Crystal; System; Theory; Remark; Thermodynamic threshold (T = 0 K) [eV]
the gas-phase dissociative ionization e⁻ + PdCl2(tmeda) → PdCl(tmeda) + Cl⁺ + 2 e⁻; tmeda: tetramethylethylenediamine; ωB97M-V//ωB97X-D3(BJ); not checked against measurements; 16.26
gas-phase ion-pair formation e⁻ + Ti(SiMe3)(OMe)3 → Ti(OMe)3⁺ + SiMe3⁻ + e⁻; -; r2SCAN-D4//ωB97X-D3(BJ); not checked against measurements; 7.73
gas-phase ion-pair formation e⁻ + TeMe(SMe) → TeMe⁻ + SMe⁺ (rearranged) + e⁻; -; ωB97M-V//ωB97X-D3(BJ); not checked against measurements; 8.33
gas-phase dissociative electron attachment e⁻ + Sc(NH2)(OEt)2 → Sc(NH2)(OEt)⁻ + OEt; -; ωB97M-V//ωB97X-D3(BJ); "not checked against measurements; a structure keeps a stray imaginary mode"; 4.31
gas-phase ion-pair formation e⁻ + Ge(Me-amd)2 → Ge(Me-amd)⁺ + Me-amd⁻ + e⁻; Me-amd: N,N'-dimethylacetamidinato; r2SCAN-D4//ωB97X-D3(BJ); not checked against measurements; 7.15
gas-phase dissociative ionization e⁻ + BMe2(tBu) → BMe(tBu) + CH3⁺ + 2 e⁻; -; B2GP-PLYP-D3(BJ)//ωB97X-D3(BJ); not checked against measurements; 14.08
gas-phase ion-pair formation e⁻ + Co(acac)(C4H6) → Co(C4H6)⁺ + acac⁻ + e⁻; acac: acetylacetonato, ligand: butadiene; r2SCAN-D4//ωB97X-D3(BJ); not checked against measurements; 8.37
the gas-phase dissociative electron attachment e⁻ + LaCl3(py) → LaCl2(py) + Cl⁻; py: pyridine; B2GP-PLYP-D3(BJ)//ωB97X-D3(BJ); not checked against measurements; 1.59